DFT results

Formula	Symmetry	System	Method	Remark	Result	observed
Be2Zn4Te3Se3	Cm	-	PET-OMat-S (machine-learned potential)	-	K0 53 GPa	-
(010) CoNiGeSi surface	Pmn21, No. 31	slab thickness = 10.5 Å	PBE	-	work function Φ 4.70 eV	-
Zn6AlGa3O12	Pm, No. 6	-	PBE	-	calculated density 5.413 g cm⁻³; mean NN distance 1.971 Å; a 5.576 Å; cell length b 3.215 Å; c-axis lattice parameter 14.16 Å; conventional unit cell angle β 97.54 deg	-
GaAl3N4	P-43m	-	PBEsol	-	a 4.409 Å	-
corundum-type indium oxide	R-3c, No. 167	zinc atom occupying an indium lattice site (Zn_In), 1 of 12 replaced	PBEsol	-	ΔE_sub 2.52 eV	-
rocksalt lead telluride	-	-	PET-OMAD-S (machine-learned potential)	-	K0 40 GPa	bulk modulus = 41.3 GPa (cubic, from single-crystal elastic constants)
FeNi2O4	Fd-3m, No. 227	-	PBE	doubtful	formation enthalpy -0.87 eV/atom	-
Hf2ZrTiN4	P2/m, No. 10	neutral hafnium vacancy (V_Hf) (site 2 of 2), 32 atoms per supercell	PBEsol	-	density of states within about 0.4 eV of the Fermi energy 0.328 states/eV per atom	-
graphite (C)	P63/mmc	sheet, 2 layers	rev-vdW-DF2	-	energy of cleavage 0.40 J/m²	-
Cr6Cu2CN	Fm-3m	-	MACE-MPA-0 (machine-learned potential)	-	volume per atom 10.9 Å^3/atom	-
Sn3Si4Ge7	R3m	C substituting for Ge (site 2 of 7), 4.76% C	PBE	-	a 4.107 Å; c-axis lattice parameter 70.49 Å; ⟨d⟩ from the doped site to its 4 NNs 2.177 Å; volumetric strain based on volume per atom -2.860 %	-
Hf2ZrSe6	P-31m, No. 162	isolated sheet, N = 3 layers	PBE+D3(BJ)	-	E_vac − E_VBM 5.45 eV	-